According to r²SCAN, MgZnSSe (No. 186) has an a of 4.015 Å and a c-axis lattice parameter of 13.02 Å.
According to SCAN, PdCd$_3$ (No. 194) (remark: doubtful: it includes the strain energy of another functional's geometry) has a formation energy of -0.24 eV/atom.
At the r²SCAN+D3(BJ) level, a NaLiZnO$_2$(100) slab (No. 12) (film thickness 21.1 Å) shows an ionization potential of 4.13 eV.
At the GGA-PBEsol level, the (001) surface of beta-FeB (Pnma) (5.9 Å film) shows a net magnetic moment μ of 0.87 μB/atom.